| Formula | Space group | Case | Functional | Remark | Result |
|---|---|---|---|---|---|
| Sc4Co | I4/m | - | r2SCAN meta-GGA | - | density of electronic states g(E) within roughly 0.2 eV on either side of the Fermi level 1.110 states/eV per atom |
| ScSnTe | P4/nmm | (100) surface, 10.1 Å film | MGGAC | - | density of electronic states g(E) within roughly 0.2 eV on either side of the Fermi level 0.532 states/eV per atom |
| Ca3Mg4Y2 | P-3m1 | (10-11) surface, 12.9 Å film | HISS | - | density of electronic states g(E) within roughly 0.2 eV on either side of the Fermi level 0.748 states/eV per atom |
| IrRh3 | No. 221 | (111) facet, 4.4 Å film | HSE06 hybrid DFT | - | density of electronic states g(E) within roughly 0.2 eV on either side of the Fermi level 1.032 states/eV per atom |
| BaZnGa | No. 194 | (11-20) facet, 10.9 Å film | r2SCAN meta-GGA | - | density of electronic states g(E) within roughly 0.2 eV on either side of the Fermi level 0.873 states/eV per atom |
| SrAl | - | thin (11-20)-oriented layer, about 9 Å thick | DFT (PBEsol) | - | density of electronic states g(E) within roughly 0.2 eV on either side of the Fermi level 1.081 states/eV per atom |
| PtNi2 | No. 12 | - | r²SCAN+rVV10 | - | density of electronic states g(E) within roughly 0.2 eV on either side of the Fermi level 1.173 states/eV per atom; near-EF spin polarization -73.08 %; maximum local spin moment 0.903 Bohr magnetons |
| In5Te2Se2S | R3m | (11-20) surface, 4.2 Å film | DFT (PBEsol) | - | density of electronic states g(E) within roughly 0.2 eV on either side of the Fermi level 0.147 states/eV per atom |
| Hf2InN | No. 160 | (11-20) facet, 4.8 Å film | r²SCAN+SOC | - | density of electronic states g(E) within roughly 0.2 eV on either side of the Fermi level 0.696 states/eV per atom |
| RhNi4Al5 | No. 123 | (110) facet, 8.2 Å film | SG4 | - | density of electronic states g(E) within roughly 0.2 eV on either side of the Fermi level 0.534 states/eV per atom |
| ScPdAu4 | C2/m | (010) surface, 8.6 Å film | r²SCAN+D3(BJ)-ATM | - | density of electronic states g(E) within roughly 0.2 eV on either side of the Fermi level 0.493 states/eV per atom |
| La4Sc | - | thin (110)-oriented layer, about 8 Å thick ({100} on the underlying cubic axes), with Lu for the outermost La | DFT (PBEsol) | - | density of electronic states g(E) within roughly 0.2 eV on either side of the Fermi level 2.373 states/eV per atom |
| TiRuCoGe | No. 216 | - | DFT (PBEsol) | - | density of electronic states g(E) within roughly 0.2 eV on either side of the Fermi level 0.508 states/eV per atom; mean Fermi speed 2.468 10⁵ m/s; near-EF spin polarization 81.43 %; arithmetic mean of the Voigt and Reuss shear moduli 68.28 GPa; E_Hill 186.1 GPa; elastic tensor component C11 276.9 GPa |
| MgHfNiZn | No. 216 | (110) facet, 4.4 Å film | HSE06 hybrid DFT | doubtful | density of electronic states g(E) within roughly 0.2 eV on either side of the Fermi level 0.586 states/eV per atom |
| ScSb | No. 194 | - | r2SCAN meta-GGA | - | density of electronic states g(E) within roughly 0.2 eV on either side of the Fermi level 0.168 states/eV per atom |
| In5AsSb4 | No. 166 | - | r2SCAN meta-GGA | - | density of electronic states g(E) within roughly 0.2 eV on either side of the Fermi level 0.572 states/eV per atom |